compound; symmetry; functional; remark; result
I4/mmm In(110)/P4/nmm BiOF(001) interface; -; r2SCAN+rVV10 with HSE06 band edges; this method failed a lab check: a barrier's change between two metals on one substrate; "E_c − E_F at the interface 0.566 eV; E_F − E_v at the interface 3.64 eV"
PaYC2; I41/amd, #141; r²SCAN; -; magnetization M 0.00 μ_B/atom
P-3m1 HfS2(0001) on top of P63/mmc InSe(0001), lattice match 2; -; r2SCAN+rVV10; -; "separation work 0.232 J/m2; shortest distance across the interface 3.43 angstrom; interface dipole 0.0636 eV"
Im-3m Cr(110) on top of F-43m ZnSe(110); -; r2SCAN+rVV10; this method failed a lab check: work of separation; separation work 2.07 J/m2
Fm-3m KCl(100) on top of P42/ncm AuI(001), lattice match 2; -; r2SCAN+rVV10; -; "separation work 0.177 J/m2; shortest distance across the interface 3.59 angstrom; interface dipole -0.177 eV"
Fm-3m MgO(100) on top of C2/m Ga2O3(100); -; r2SCAN+rVV10; -; "separation work 2.13 J/m2; shortest distance across the interface 2.03 angstrom; interface dipole -1.29 eV"
P6/mmm ZrB2(0001) on top of P63mc GaN(0001)A; -; r2SCAN+rVV10; -; "shortest distance across the interface 2.07 angstrom; interface dipole -1.09 eV"
Fm-3m KCl(100) on top of Fm-3m SrS(100); -; r2SCAN+rVV10; -; "separation work 0.657 J/m2; shortest distance across the interface 3.07 angstrom; interface dipole -0.759 eV"
Rh(111)–TiO2-terminated SrTiO3(001) (cubic perovskite type) interface; -; r2SCAN+rVV10; this method failed a lab check: a work of adhesion's change between two substrates; "ideal work of separation (W_sep) 1.74 J/m2; metal–substrate work of adhesion W_a (not exceeding 2σ_metal) 1.74 J/m2; θ_c 110 °"
a-SiO2 with a BeCa metal gate; -; r²SCAN; a learned potential made the glass; "effective work function of the metal on the dielectric 3.18 eV; vacuum WF of the gate electrode with the dielectric removed 2.76 eV; work of separation W_sep without relaxation 2.97 J/m2"
Fm-3m Ir(111) on top of P63/mcm Y5Si3(0001); -; r2SCAN+rVV10; -; "separation work 4.38 J/m2; shortest distance across the interface 2.32 angstrom; contact potential difference (CPD) 1.83 eV"
film of P63mc AlN(10-10) on P41212 TeO2(101); -; r2SCAN+rVV10 with HSE06 band edges; -; "ΔE_v (film relative to the substrate) 0.395 eV; ΔE_c (film relative to the substrate) 1.91 eV"
P4/mmm FePt(001) on Fd-3m MgAl2O4(110); -; r2SCAN+rVV10 with HSE06 band edges; this method failed a lab check: a barrier's change between two metals on one substrate; "E_c − E_F at the interface 2.69 eV; E_F − E_v at the interface 4.58 eV"
film of Fm-3m BaF2(110) on P3221 SiO2(01-11); -; r2SCAN+rVV10 with HSE06 band edges; -; "ΔE_v (film relative to the substrate) 1.29 eV; ΔE_c (film relative to the substrate) 2.26 eV"
hexagonal ZrO; P-62m; r²SCAN; -; "crystal density 6.92 g/cc; energy relative to the most stable decomposition products -42 meV per atom; crystal binding energy relative to isolated atoms 7.17 eV atom⁻¹; density of states at the Fermi level 0.02 per eV per atom"
P63/mmc RhTe(10-10) on top of Pmc21 AlGaN2(100) [wurtzite (11-20)]; -; r2SCAN+rVV10; -; "shortest distance across the interface 2.13 angstrom; interface dipole 0.239 eV"
interface of CdTe with CdMgTe (Cd fraction 0.3125), coherently strained to (001)-oriented CdTe; -; HSE06+SOC; -; "ΔE_c (second layer relative to the first layer) 0.618 eV; ΔE_v (first layer relative to the second layer) 0.429 eV; theoretical band gap E_g of the first layer 1.27 eV; theoretical band gap E_g of the second layer 2.31 eV"
Fm-3m Rh(111) on top of P63mc AlN(10-10), lattice match 2; -; r2SCAN+rVV10; -; "shortest distance across the interface 2.13 angstrom; interface dipole 0.684 eV"
Fm-3m Al(110) on Fm-3m CdO(100), fit 2; -; r2SCAN+rVV10 with HSE06 band edges; this method failed a lab check: a barrier's change between two metals on one substrate; "E_c − E_F at the interface -1.26 eV; E_F − E_v at the interface 2.14 eV"
P42/mnm IrO2(100) on top of R-3c LaAlO3(10-14); -; r2SCAN+rVV10; this method failed a lab check: work of separation; separation work 3.08 J/m2
Ir2ErCa; P4/mmm, #123; r²SCAN; -; "crystal density 12.71 g/cc; energy relative to the most stable decomposition products 134 meV per atom; density of states at the Fermi level 0.41 per eV per atom"
P-3m1 SnSe2(0001) on top of Pnnm InS(010); -; r2SCAN+rVV10; -; "separation work 0.233 J/m2; shortest distance across the interface 3.42 angstrom; interface dipole -0.0315 eV"
P-62m Pt2Ge(10-10) on top of P63/mmc BaAgP(10-10); -; r2SCAN+rVV10; this method failed a lab check: work of separation; separation work 1.93 J/m2
I4/mmm Gd2BiO2(001) on top of Fm-3m CaS(100); -; r2SCAN+rVV10; -; "shortest distance across the interface 2.86 angstrom; interface dipole 1.41 eV"